DFT results

We ran r²SCAN+rVV10 on As$_{4}$O$_{4}$Cl$_{4}$ (space group I$\bar{4}$) and found that its As EFG V$_{zz}$ is -24.65 10²¹ V/m², its asymmetry parameter of the electric field gradient at the arsenic site is 0.13, its ν$_{NQR}$(⁷⁵As) is 93.0 MHz and its C$_{Q}$(⁷⁵As) is 185.4 MHz.
When B$_{4}$As$_{2}$Cl$_{4}$ (space group Fdd2) is calculated with r²SCAN+rVV10, the As EFG V$_{zz}$ is 11.98 10²¹ V/m², the asymmetry parameter of the electric field gradient at the arsenic site is 0.43, the ν$_{NQR}$(⁷⁵As) is 46.5 MHz and the C$_{Q}$(⁷⁵As) is 90.1 MHz.
When Cs$_{2}$SbAs$_{2}$ (space group C2/m) is calculated with r²SCAN+rVV10, the As EFG V$_{zz}$ is -29.63 10²¹ V/m², the asymmetry parameter of the electric field gradient at the arsenic site is 0.45, the ν$_{NQR}$(⁷⁵As) is 115.15 MHz and the C$_{Q}$(⁷⁵As) is 222.83 MHz.
We ran r²SCAN+rVV10 on RhAsSe (space group P2$_{1}$3) and found that its As EFG V$_{zz}$ is 23.73 10²¹ V/m², its asymmetry parameter of the electric field gradient at the arsenic site is 0.00, its ν$_{NQR}$(⁷⁵As) is 89.22 MHz and its C$_{Q}$(⁷⁵As) is 178.44 MHz.
When As$_{2}$O$_{3}$Te$_{2}$Cl$_{8}$ (space group I$\bar{4}$) is calculated with r²SCAN+rVV10, the As EFG V$_{zz}$ is -29.44 10²¹ V/m², the asymmetry parameter of the electric field gradient at the arsenic site is 0.03, the ν$_{NQR}$(⁷⁵As) is 110.7 MHz and the C$_{Q}$(⁷⁵As) is 221.4 MHz.
We ran r²SCAN+rVV10 on potassium metaarsenite (space group Pbcm) and found that its As EFG V$_{zz}$ is -31.74 10²¹ V/m², its asymmetry parameter of the electric field gradient at the arsenic site is 0.30, its ν$_{NQR}$(⁷⁵As) is 121.1 MHz and its C$_{Q}$(⁷⁵As) is 238.7 MHz.
We ran r²SCAN+rVV10 on RbAsS2 (space group C2/c) and found that its As EFG V$_{zz}$ is -17.56 10²¹ V/m², its asymmetry parameter of the electric field gradient at the arsenic site is 0.84, its ν$_{NQR}$(⁷⁵As) is 73.4 MHz and its C$_{Q}$(⁷⁵As) is 132.0 MHz.
When PdAsSe (space group P2$_{1}$3) is calculated with r²SCAN+rVV10, the As EFG V$_{zz}$ is 15.30 10²¹ V/m², the asymmetry parameter of the electric field gradient at the arsenic site is 0.00, the ν$_{NQR}$(⁷⁵As) is 57.5 MHz and the C$_{Q}$(⁷⁵As) is 115.1 MHz.
When RhAsO (space group Pca2$_{1}$) (element: As) is calculated with DFT-PBE, the As EFG V$_{zz}$ is 23.38 10²¹ V/m², the asymmetry parameter of the electric field gradient at the arsenic site is 0.16, the C$_{Q}$(⁷⁵As) is 175.8 MHz and the ν$_{NQR}$(⁷⁵As) is 88.3 MHz.
We ran DFT-PBE on Rb$_{2}$GeAs$_{2}$ (space group Ibam) (element: As) and found that its As EFG V$_{zz}$ is -22.06 10²¹ V/m², its asymmetry parameter of the electric field gradient at the arsenic site is 0.74, its C$_{Q}$(⁷⁵As) is 165.9 MHz and its ν$_{NQR}$(⁷⁵As) is 90.22 MHz.